Simulation summary

r2SCAN+rVV10 predicts that a near-interface Si dangling bond with Si-Ge, Si-O and Si-Si back bonds in the stack of SiO₂ on Si₀.₅Ge₀.₅(001) biaxially strained to match Si (0.7 Å into the Si0.5Ge0.5 from interface 2, total charge 0, reaction: Si• + HF → Si-F + H) (remark: one path at one site in one model; the released atom ends up bonded, not free; an end point may not be fully relaxed; more than one step, with one saddle converged; not checked against measurements) has an energy of the transition state relative to the neutral dangling bond alone and HF in the gas of 0.31 eV.